Computed values

trigonal ScPd2InGa2 in P-3m1, No. 164 / r2SCAN meta-GGA / computed Eg 0.00 eV
Ag2MnGeS4 in I-4 / r²SCAN shifted to the HSE06 gap / ordinary-ray index of refraction at a wavelength of 589 nm 2.70 / real part of the refractive index for E ∥ c at 589 nm 2.68
Zr4GaGe7 in I-4m2 / r2SCAN meta-GGA (remark: metallic, and in good metals electrons carry most of the heat) / B/G 1.43 / longitudinal sound velocity 5.62 km/s / shear sound velocity 3.39 km/s / mean sound velocity vm 3.74 km/s / ΘD 424 K / κph,min 1.0 W/m·K
orthorhombic CH3N5OZn in Pbcm, No. 57 / HSE06 hybrid DFT / computed Eg 4.89 eV
monoclinic C8H8BrClO in P2_1/c, No. 14 / r²SCAN+rVV10 shifted to the HSE06 gap / refractive index (589 nm, 42° from c) 1.67 / real part of the refractive index for E ∥ b at 589 nm 1.75 / refractive index at 589 nm in a direction 48° from the a axis 1.94
monoclinic CaLaGa3S7 in P2_1, No. 4 / r2SCAN meta-GGA / formation energy per atom -1.46 eV atom⁻¹
SrZnGe in P63/mmc / r2SCAN meta-GGA / per-atom electron population of the occupied Zn(3d) states 10 / barycentre of the filled part of the Zn 3d band referenced to the Fermi energy -7.49 eV / per-atom electron population of the occupied Ge(4s) states 1.7 / barycentre of the filled part of the Ge 4s band referenced to the Fermi energy -8.36 eV / per-atom electron population of the occupied Ge(4p) states 4.2 / barycentre of the filled part of the Ge 4p band referenced to the Fermi energy -2.01 eV
tetragonal Hf4RhCu in P4/mmm, No. 123 / r2SCAN meta-GGA / ε′(633 nm) 3.6 / imaginary relative permittivity (2nk) at 633 nm 21
monoclinic CaCuZn11 in C2/m, No. 12 / r2SCAN meta-GGA / hyperbolic bandwidth 0.00 eV / mean imaginary part of the interband dielectric function from 800 to 2500 nm 53
monoclinic Ra3TcO6 in C2/m, No. 12 / r²SCAN shifted to the HSE06 gap / long-wavelength index of refraction 2.36 / electronic dielectric constant 5.56 / real refractive index (589 nm) 2.26 / long-wavelength birefringence 0.213 / birefringence at a wavelength of 589 nm 0.302 / direct absorption edge (α = 1 μm⁻¹) 1.34 eV
tetragonal Sr2ZnPtO6 in I4/m, No. 87 / r2SCAN meta-GGA / electric field gradient Vzz at Sr -4.54 ×10²¹ V/m² / EFG asymmetry parameter η at the Sr site 0.00 / magnitude of CQ(Sr) 33.5 MHz / maximum strontium nuclear quadrupole resonance (NQR) frequency 5.58 MHz / electric field gradient Vzz at Zn 2.17 ×10²¹ V/m² / EFG asymmetry parameter η at the Zn site 0.00
monoclinic RbAgBaI4 in P2_1/m, No. 11 / r²SCAN+rVV10 / electric field gradient Vzz at Ba 6.40 ×10²¹ V/m² / EFG asymmetry parameter η at the Ba site 0.83 / magnitude of CQ(Ba) 36.5 MHz / maximum barium nuclear quadrupole resonance (NQR) frequency 20.3 MHz